DFT results

## rutile MnF2 [P42/mnm, no. 136], (001) in-plane biaxial strain of +3.6%, no out-of-plane cell relaxation
MACE-MPA-0 (machine-learned potential) results
remark: not the ground state
lowest zone-center optical phonon frequency (negative if imaginary): 95.19 1/cm

## monoclinic PdSeS [P21/c, no. 14]
rVV10 results
lowest zone-center optical phonon frequency (negative if imaginary): 29.51 1/cm

## monoclinic Zn2Hg2SeTe3 [Pm, no. 6]
Stillinger-Weber (force field) results
lowest zone-center optical phonon frequency (negative if imaginary): 45.97 1/cm

## PtSe2, ultrathin sheet
PBEsol results
lowest zone-center optical phonon frequency (negative if imaginary): 178.6 1/cm

## hexagonal ScIrSb [P-62m, no. 189]
r²SCAN results
lowest zone-center optical phonon frequency (negative if imaginary): -56.76 1/cm

## monoclinic In2ScAlN4 [Pm, no. 6]
PET-OMat-S (machine-learned potential) results
lowest zone-center optical phonon frequency (negative if imaginary): 96.26 1/cm

## MoSe2, ultrathin sheet, in the unit cell of MoS2
LDA results
lowest zone-center optical phonon frequency (negative if imaginary): 172.6 1/cm

## cubic SrNaIn2 [Fm-3m, no. 225], [110] axis strained by -2.4%, remaining dimensions unchanged
PET-OMat-S (machine-learned potential) results
lowest zone-center optical phonon frequency (negative if imaginary): 57.72 1/cm

## hexagonal TaP [P-6m2, no. 187]
PET-OMAD-S (machine-learned potential) results
lowest zone-center optical phonon frequency (negative if imaginary): 364.2 1/cm

## orthorhombic W2AgPt [Pmm2, no. 25]
EAM (force field) results
lowest zone-center optical phonon frequency (negative if imaginary): 28.66 1/cm

## rhombohedral HgZnSSe [R3m, no. 160]
SevenNet-l3i5+D3(BJ) (machine-learned potential) results
lowest zone-center optical phonon frequency (negative if imaginary): 32.96 1/cm

## CdZnO2 [P-4m2]
WC results
lowest zone-center optical phonon frequency (negative if imaginary): 85.75 1/cm

## cubic LiAuCuAl [F-43m, no. 216]
PET-OMat-S (machine-learned potential) results
lowest zone-center optical phonon frequency (negative if imaginary): 135.1 1/cm

## rhombohedral Hf2Ta3C5 [R-3m, no. 166]
PET-OMat-S (machine-learned potential) results
lowest zone-center optical phonon frequency (negative if imaginary): 81.19 1/cm

## cubic SrZrO3 [Pm-3m, no. 221], at 3 GPa
PET-MAD-S 1.6 (machine-learned potential) results
lowest zone-center optical phonon frequency (negative if imaginary): -66.21 1/cm

## trigonal GaAlN2 [P3m1, no. 156], -1.5% uniaxial deformation along [1-100]
PBEsol results
lowest zone-center optical phonon frequency (negative if imaginary): 177.9 1/cm

## tetragonal Sc4AlN5 [I4/mmm, no. 139]
PBE results
lowest zone-center optical phonon frequency (negative if imaginary): -90.79 1/cm

## rhombohedral Mg2BiBr [R-3m, no. 166]
MACE-MPA-0 (machine-learned potential) results
lowest zone-center optical phonon frequency (negative if imaginary): -50.41 1/cm

## rhombohedral In6AlP5As2 [R3m, no. 160]
PET-OMat-S (machine-learned potential) results
lowest zone-center optical phonon frequency (negative if imaginary): 28.74 1/cm

## CuAlO2 [I-42d]
SevenNet-l3i5 (machine-learned potential) results
lowest zone-center optical phonon frequency (negative if imaginary): -89.33 1/cm

## rock-salt NaI, (001) in-plane biaxial strain of +2.4%, no out-of-plane cell relaxation
PBEsol results
lowest zone-center optical phonon frequency (negative if imaginary): 95.22 1/cm
mean high-frequency relative permittivity: 3.400
directionally averaged long-wavelength refractive index: 1.844
refractive index difference n_e − n_o: 0.000
experiment: unstrained NaI (Fm-3m): refractive index 1.85 (single crystal); unstrained NaI (NaCl structure, Fm-3m): electronic permittivity 2.91 (square of refractive index)

## wurtzite AlP [P63mc], +3.38% shear strain between [11-20] and [0001]
PBEsol results
lowest zone-center optical phonon frequency (negative if imaginary): 97.83 1/cm
mean high-frequency relative permittivity: 8.428
directionally averaged long-wavelength refractive index: 2.903
experiment: unstrained AlP (zinc-blende, F-43m): electronic permittivity 7.5; unstrained AlP (zincblende, F-43m): refractive index 3 (300 K)

## orthorhombic GeSiO4 [Cmmm, no. 65], +2.4% uniaxial deformation along [100]
PBE results
lowest zone-center optical phonon frequency (negative if imaginary): 189.4 1/cm
mean high-frequency relative permittivity: 3.967

## In2TeS [Ima2]
PBEsol results
lowest zone-center optical phonon frequency (negative if imaginary): -39.61 1/cm